Task: estimate the HISS result for Na2MnSnCl6 (space group R3).
Answer: elastic constant C33 40.40 GPa, elastic constant C44 13.59 GPa, largest spin moment on one atom 4.651 μB, Poisson's ratio (Hill average) 0.334, longitudinal speed of sound in a polycrystal 3.976 km/s and transverse speed of sound in a polycrystal 1.985 km/s

Task: estimate the HSE06+D3(BJ) result for trigonal ZrTaSnSe6 (space group P3m1, #156).
Answer: elastic constant C33 61.08 GPa, elastic constant C44 19.05 GPa and Poisson's ratio (Hill average) 0.223

Q: What does r²SCAN give for hexagonal Zr2PtPdSi2 (space group P-6m2, #187) (remark: doubtful: it relaxed to a cell whose proportions differ from the given one's by over 8%)?
A: The elastic constant C33 is 141.8 GPa, the elastic constant C44 is 69.00 GPa, the Drude plasma energy (mean over directions) is 4.353 eV, the Drude plasma energy (in the basal plane) is 4.042 eV, the Drude plasma energy (along c) is 4.916 eV and the resistivity times mean free path, ρλ (mean over directions) is 13.31 10⁻¹⁶ Ω m².

Q: What does GGA-PBEsol give for LaAgAs (space group P63/mmc)?
A: The elastic constant C33 is 88.71 GPa, the elastic constant C44 is 44.87 GPa, the Poisson's ratio (Hill average) is 0.287, the longitudinal speed of sound in a polycrystal is 4.234 km/s, the transverse speed of sound in a polycrystal is 2.315 km/s and the elastic Debye temperature is 270.5 K.